Simulation summary

When YBiMg2O6 (R3) is calculated with r²SCAN, the compression modulus is 132 GPa.

When indium(III) oxide (In2O3) (Pbcn) is calculated with r²SCAN+rVV10, the magnetic moment is 0.0 μB per atom.

When RbMo2O4F5 (Pnma) is calculated with HSE06+D3, the computed band gap is 4.6 eV.

When LaRhAsO (102) (P4/nmm) is calculated with RPBE, the Ead of H using RPBE is -0.03 eV.